DFT results

Compound; Case; Theory; Remark; Result
SF6 adsorbed on the bare (111) facet of Cu; adsorbed as the whole molecule, 1.14 per square nanometre; r2SCAN+rVV10; at best metastable, as a reacted form is lower in r2SCAN+rVV10; "shortest nonbonded distance from adsorbate F to surface Cu 3.07 Å; largest change in S-F bond length on adsorption 0.005 Å"
clean Cu2O(111) with adsorbed CHF3; adsorbed as the whole molecule, 0.81 per square nanometre; r2SCAN+rVV10; the surface is metastable, as it has a lower form; "shortest nonbonded distance from adsorbate F to surface Cu 2.67 Å; largest change in C-F bond length on adsorption 0.021 Å; largest change in C-H bond length on adsorption 0.000 Å"